SrAl2Si2 (P-3m1) by DFT-r2SCAN → main component Vzz of the EFG tensor at Sr -1.20 ×10²¹ V/m², electric field gradient asymmetry η at the strontium nucleus 0.00, Sr quadrupolar coupling magnitude 8.86 MHz, highest zero-field quadrupole resonance frequency of the Sr nuclei 1.48 MHz, main component Vzz of the EFG tensor at Al 0.29 ×10²¹ V/m², electric field gradient asymmetry η at the aluminum nucleus 0.00
GdAl (Cmcm) by DFT-r2SCAN → main component Vzz of the EFG tensor at Gd -8.99 ×10²¹ V/m², electric field gradient asymmetry η at the gadolinium nucleus 0.92, Gd quadrupolar coupling magnitude 276 MHz, highest zero-field quadrupole resonance frequency of the Gd nuclei 156 MHz
Y6CO2N2 (C2/m) by DFT-r2SCAN → main component Vzz of the EFG tensor at N -0.57 ×10²¹ V/m², electric field gradient asymmetry η at the nitrogen nucleus 0.54, N quadrupolar coupling magnitude 0.280 MHz, highest zero-field quadrupole resonance frequency of the N nuclei 0.248 MHz
Ta4GaAlB2 (P-6m2) by DFT-r2SCAN → main component Vzz of the EFG tensor at Ga -13.5 ×10²¹ V/m², electric field gradient asymmetry η at the gallium nucleus 0.00, Ga quadrupolar coupling magnitude 55.7 MHz, highest zero-field quadrupole resonance frequency of the Ga nuclei 27.8 MHz, main component Vzz of the EFG tensor at Al -4.21 ×10²¹ V/m², electric field gradient asymmetry η at the aluminum nucleus 0.00